First-principles data

r2SCAN+D3(BJ) gives a neutral Te monovacancy (site 1 of 4) in AsTe2 (space group P21) (36-atom cell, As-rich) a defect formation energy of 1.17 eV.